First-principles data

LDA+U predicts that CNiO3 in R-3c (+2% axial strain in the [11-20] direction) has a magnetic moment of 0.00 μ_B/atom. PBEsol predicts that Al3As2Ga3P4 in Pmm2 has a mean atomic volume of 21.4 Å3/atom. GFN1-xTB (tight binding) predicts that GeSi2 in P-3m1 (-2.4% axial strain in the [1-100] direction) has a calculated direct band gap of 1.048 eV. HSE06@PBE predicts that BiCsMo2O8 in P-3m1 has a calculated band gap Eg of 4.88 eV. LDA predicts that a freestanding sheet of SeTaTe (+2.4% in-plane uniaxial strain perpendicular to the shortest lattice vector) has a mean density of states in a window of roughly ±0.2 eV centred on EF of 0.918 states/eV per atom. MACE-MPA-0 (machine-learned potential) predicts that Mg14CdSb in P-6m2 has a mean atomic volume of 22.7 Å3/atom. PBE predicts that Cu4HfO8Sn in P2/m (constrained to the Cd4HfSnO8 lattice) has a magnetic moment of 0.05 μ_B/atom. PBEsol gives Ni2CuAg in F-43m (on the lattice of Ni2CuSn) a mean density of states in a window of roughly ±0.2 eV centred on EF of 1.364 states/eV per atom, a mean carrier speed at the Fermi energy of 1.648 10⁵ m/s, a degree of spin polarisation around EF of -51.04 % and a maximum spin magnetic moment on a single atom of 0.275 μB. AM05 gives ZrGeO4 in Pmn21 (+3% biaxial strain in the (100) plane, other dimensions held) an average electron effective mass of 0.34 m0. r2SCAN predicts that AlBi2Ga in P3m1 (constrained to the GaAlSb2 lattice) has a Voigt–Reuss–Hill shear modulus of 25.46 GPa, an aggregate Young's modulus Y (VRH) of 67.74 GPa, an elastic constant C11 of 104.2 GPa, an elastic constant C12 of 54.09 GPa, an elastic constant C13 of 39.26 GPa and an elastic constant C33 of 125.9 GPa. PBEsol predicts that NiPdPt2Si4 in Pm ((100) biaxial strain, ε = +1%) has a mean atomic volume of 14.2 Å3/atom. PBE predicts that IrSi2Tb in Immm (-3% axial strain in the [100] direction) (remark: doubtful) has a mean density of states in a window of roughly ±0.4 eV centred on EF of 1.345 states/eV per atom and a degree of spin polarisation around EF of -72.51 %.